{"compound": "trigonal InGaAlAs3", "space_group": "No. 156", "system": "silicon substitutional on aluminum (SiAl), 25% Si doping", "method": "DFT-HSE06", "remark": "doubtful", "net spin moment of the cell [μB]": 0.000, "largest spin moment on one atom [μB]": 0.000}
{"compound": "WMoSTe3", "space_group": "P3m1", "system": "Br substituting for S, under +2.4% of biaxial strain in the (0001) plane (on the ordered crystal's own axes), 1 in 4", "method": "PW91", "remark": "doubtful", "net spin moment of the cell [μB]": 0.004, "largest spin moment on one atom [μB]": 0.002}
{"compound": "WMoSe2S2", "space_group": "P3m1", "system": "Bi substituting for Se (next to 3 W), 1 in 8", "method": "DFT-r2SCAN", "remark": "doubtful: the moment doesn't fit the electron count, so bands are partly filled on this k-mesh", "net spin moment of the cell [μB]": 0.872, "largest spin moment on one atom [μB]": 0.130}
{"compound": "trigonal Ga5AlN6", "space_group": "No. 157", "system": "neutral missing gallium atom (VGa) (site 1 of 2), calculated in a cell of 36 atoms", "method": "PBE+D3(BJ)", "net spin moment of the cell [μB]": 3, "largest spin moment on one atom [μB]": 0.657}
{"compound": "ZnI2O6", "space_group": "P3", "system": "neutral I vacancy (site 2 of 2), 27-atom cell", "method": "PBE+D4", "net spin moment of the cell [μB]": 0.978, "largest spin moment on one atom [μB]": 0.089}
{"compound": "rhombohedral Y3ScO6", "space_group": "No. 146", "system": "hafnium substitutional on yttrium (HfY) (site 2 of 3), sublattice concentration 1/9", "method": "DFT-PBE", "remark": "doubtful", "net spin moment of the cell [μB]": 0.361, "largest spin moment on one atom [μB]": 0.085}
{"compound": "Ge3Si3N8", "space_group": "R3", "system": "neutral N interstitial, 28-atom cell", "method": "DFT-r2SCAN", "net spin moment of the cell [μB]": 1, "largest spin moment on one atom [μB]": 0.321}
{"compound": "wurtzite AlN", "space_group": "P63mc", "system": "Sn substituting for Al, 1 in 24", "method": "PBE+D3(BJ)", "net spin moment of the cell [μB]": 0.926, "largest spin moment on one atom [μB]": 0.143}
{"compound": "orthorhombic magnesium metasilicate", "space_group": "No. 44", "system": "aluminum substitutional on silicon (AlSi) (site 1 of 2), sublattice concentration 1/6", "method": "DFT-PBE", "remark": "doubtful", "net spin moment of the cell [μB]": 0.962}
{"compound": "monoclinic HfZrBr8", "space_group": "No. 3", "system": "neutral missing bromine atom (VBr) (site 4 of 4), calculated in a cell of 30 atoms", "method": "DFT-r2SCAN", "net spin moment of the cell [μB]": 1, "largest spin moment on one atom [μB]": 0.286}
{"compound": "trigonal SnSiC2", "space_group": "No. 156", "system": "phosphorus substitutional on silicon (PSi) (site 1 of 3), sublattice concentration 1/9", "method": "DFT-PBE", "remark": "doubtful: the moment doesn't fit the electron count, so bands are partly filled on this k-mesh", "net spin moment of the cell [μB]": 0.625, "largest spin moment on one atom [μB]": 0.033}
{"compound": "GaAlBAs3", "space_group": "P3m1", "system": "neutral Ga vacancy, 24-atom cell", "method": "DFT-PBE", "remark": "doubtful: the moment doesn't fit the electron count, so bands are partly filled on this k-mesh", "net spin moment of the cell [μB]": 0.813, "largest spin moment on one atom [μB]": 0.186}
{"compound": "theta-alumina", "system": "zinc substitutional on aluminum (ZnAl) (4-fold site), sublattice concentration 1/16", "method": "DFT-r2SCAN", "net spin moment of the cell [μB]": 1, "largest spin moment on one atom [μB]": 0.184}
{"compound": "rhombohedral GeSi4", "space_group": "No. 166", "system": "magnesium substitutional on silicon (MgSi) (site 4 of 4), 4.17% Mg doping", "method": "BLYP", "remark": "doubtful: a missing or small moment may come from starting with too little spin, or none", "net spin moment of the cell [μB]": 0.000, "largest spin moment on one atom [μB]": 0.000}
{"compound": "rhombohedral Zn2SeTe", "space_group": "No. 160", "system": "neutral zinc on the selenium site (ZnSe), calculated in a cell of 28 atoms", "method": "DFT-PBEsol", "remark": "doubtful: the moment doesn't fit the electron count, so bands are partly filled on this k-mesh", "net spin moment of the cell [μB]": 1.546, "largest spin moment on one atom [μB]": 0.171}
{"compound": "orthorhombic silica", "space_group": "No. 70", "system": "boron substitutional on silicon (BSi), sublattice concentration 1/12", "method": "DFT-PBE", "net spin moment of the cell [μB]": 1, "largest spin moment on one atom [μB]": 0.263}
{"compound": "cubic Si7Ge", "space_group": "No. 215", "system": "phosphorus substitutional on germanium (PGe), sublattice concentration 1/4", "method": "LAK", "remark": "doubtful", "net spin moment of the cell [μB]": 0.282, "largest spin moment on one atom [μB]": 0.007}
{"compound": "rhombohedral Zn2SSe", "space_group": "No. 160", "system": "bismuth substitutional on selenium (BiSe), 14.3% Bi doping", "method": "vdW-DF2", "remark": "doubtful: the moment doesn't fit the electron count, so bands are partly filled on this k-mesh", "net spin moment of the cell [μB]": 0.757, "largest spin moment on one atom [μB]": 0.277}
{"compound": "trigonal ZrTiS2Se2", "space_group": "No. 156", "system": "arsenic substitutional on selenium (AsSe) (next to 3 Ti), 12.5% As doping", "method": "PBE+D3(BJ)", "remark": "doubtful", "net spin moment of the cell [μB]": 0.252, "largest spin moment on one atom [μB]": 0.034}
{"compound": "BaSrTi2O6", "space_group": "P4mm", "system": "neutral Li interstitial, 30-atom cell", "method": "DFT-PBE", "remark": "doubtful", "net spin moment of the cell [μB]": 0.250, "largest spin moment on one atom [μB]": 0.042}
{"compound": "In2Ga4P3As3", "space_group": "P3m1", "system": "Sn substituting for In (next to 4 As), 1 in 6", "method": "DFT-PBE", "remark": "doubtful", "net spin moment of the cell [μB]": 0.246, "largest spin moment on one atom [μB]": 0.035}
{"compound": "Mo2SeTe3", "space_group": "P3m1", "system": "Br substituting for Se, 1 in 4", "method": "r2SCAN+D3(BJ)", "remark": "doubtful", "net spin moment of the cell [μB]": 0.000, "largest spin moment on one atom [μB]": 0.000}
{"compound": "monoclinic CrHfCN", "space_group": "No. 8", "system": "oxygen substitutional on carbon (OC), sublattice concentration 1/8", "method": "DFT-PBE", "remark": "doubtful", "net spin moment of the cell [μB]": 0.105, "largest spin moment on one atom [μB]": 1.946}
{"compound": "trigonal Al3PAsSb", "space_group": "No. 156", "system": "neutral missing arsenic atom (VAs), calculated in a cell of 24 atoms", "method": "PBEsol+D3", "remark": "doubtful: the moment doesn't fit the electron count, so bands are partly filled on this k-mesh", "net spin moment of the cell [μB]": 0.767, "largest spin moment on one atom [μB]": 0.038}